Simulation summary

LDA run on Al8C3N4 (#166), Si_Al (next to 3 C), x_Si = 12.5% finished: DOS near E_F (about ±0.4 eV) = 0.135 states/eV per atom
r2SCAN run on Mo5Cr3N8 (#156) finished: DOS near E_F (about ±0.4 eV) = 0.530 states/eV per atom
rVV10 run on Pt2S2SeTe (#8) finished: DOS near E_F (about ±0.4 eV) = 0.274 states/eV per atom
r2SCAN+rVV10+SOC run on SrPd4Al8 (#12) finished: DOS near E_F (about ±0.4 eV) = 0.268 states/eV per atom